| Formula | Symmetry | Method | Remark | Result |
|---|---|---|---|---|
| Nb₈C₅ | No. 166 | SevenNet-l3i5 (machine-learned potential) | - | cell volume per atom 13.6 Å³/atom |
| GaAl2P2N | Imm2 | PET-OMat-S (machine-learned potential) | without LO-TO splitting | top zone-centre optical mode 513 cm⁻¹ |